Computed values

Task: estimate the DFT-r2SCAN result for Co substituting for Pd in a sheet of FePd2O6 (1 in 8) (remark: doubtful: the cells may be in different spin or electronic states, so their differences needn't come from the stated change).
Answer: near-Fermi-level density of states (DOS, window half-width ≈ 0.4 eV) 0.225 states/eV per atom, spin polarization P close to the Fermi level -90.44 %, net spin magnetisation per cell 9 μ_B and maximum spin magnetic moment on a single atom 2.297 μ_B

Q: What does DFT-r2SCAN give for Fe2 Nb1 P2 Zr1 in Pmn21, #31?
A: The volume per atom is 13.2 Å3/atom.